First-principles data

With r2SCAN + a Boltzmann size-effect model, we obtain for Nb5B6 (space group Cmmm) ((111) top surface, current along [10-1], single crystal with fully diffuse surfaces, with the a axis shorter than b) (remark: not checked against measurements; its bulk resistivity comes from a calculation that missed its lab check) a thin-film resistivity at 295 K and 5 nm thickness of 23.0 μΩ·cm, a thin-film resistivity at 295 K and 10 nm thickness of 17.8 μΩ·cm and a thin-film resistivity at 295 K and 20 nm thickness of 15.0 μΩ·cm.

With RPBE + a Boltzmann size-effect model, we obtain for hexagonal TiRuP (space group P-62m) (single-crystalline, (10-11) top surface, in-plane current with I ⟂ [-12-10], specularity parameter p = 0 at all surfaces) (remark: not checked against measurements; its bulk resistivity comes from a calculation that missed its lab check; the phonons aren't converged; the lattice has imaginary phonons at 295 K in one or more functionals; the mean free path is too short for Boltzmann transport to be reliable) a thin-film resistivity at 295 K and 5 nm thickness of 639 μΩ·cm, a thin-film resistivity at 295 K and 10 nm thickness of 624 μΩ·cm and a thin-film resistivity at 295 K and 20 nm thickness of 617 μΩ·cm.